First-principles data

We ran r2SCAN meta-GGA on Ag1 Ca1 Si2 (Cmcm, no. 63) and found that its interband part of Im ε(ω) at a photon energy of 3 eV is 13 and its interband part of Im ε(ω) at a photon energy of 5 eV is 7.7.

We ran r2SCAN meta-GGA on B1 Br5 Sc4 (C2/m, no. 12) and found that its interband part of Im ε(ω) at a photon energy of 3 eV is 2.9 and its interband part of Im ε(ω) at a photon energy of 5 eV is 2.4.

We ran r2SCAN meta-GGA on Hf2 Mo3 Si4 (P2₁/c, no. 14) and found that its interband part of Im ε(ω) at a photon energy of 3 eV is 14 and its interband part of Im ε(ω) at a photon energy of 5 eV is 11.

When Pd1 Sb1 Zr2 (P2₁/m, no. 11) is calculated with r2SCAN meta-GGA, the interband part of Im ε(ω) at a photon energy of 3 eV is 15 and the interband part of Im ε(ω) at a photon energy of 5 eV is 10.